Task: estimate the PET-OMat-S (machine-learned potential) result for indium aluminum nitride (InAlN$_2$) [No. 166] (pressure: 12 GPa).
Answer: V/N 10.1 A^3/atom

Task: estimate the TM result for LaPdGa2Si [I4mm].
Answer: V/N 18.9 A^3/atom

Task: estimate the GGA-PBEsol result for NaSbSe$_2$ [No. 166] (biaxially strained by -1.5% in the (11$\bar{2}$0) plane).
Answer: V/N 24.8 A^3/atom

Q: What does LAK give for magnesium zinc oxide (Mg$_3$ZnO$_4$) [No. 187] (pressure: 1.5 GPa)?
A: The V/N is 11.1 A^3/atom.

Task: estimate the r²SCAN result for intermetallic TiZrCu$_2$ [No. 99].
Answer: V/N 15.7 A^3/atom

Task: estimate the GGA-PBEsol result for Rb3KH4 [Cmmm].
Answer: V/N 25.0 A^3/atom

Q: What does TM give for intermetallic RhCu$_2$In [No. 123] (uniaxial [001] strain of -1.2%)?
A: The V/N is 13.9 A^3/atom.

Q: What does BEEF-vdW give for MgAg2SiSe4 [I-42m]?
A: The V/N is 26.5 A^3/atom.